DFT results

When F adsorbed on clean Pd(111), coverage 22.9 nm⁻² (surface unit cell of 0.79 nm²) is calculated with r²SCAN+rVV10 (remark: a rebuilt layer, which a real surface needn't reach; from a provisional projection; r2SCAN+rVV10's magnetism here may be an artefact), the mean ICOHP for F-Pd pairs where the added F binds to 2 Pd is -2.40 eV and the mean fluorine–palladium bond order (ICOBI) for added fluorine bound to 2 Pd is 0.32.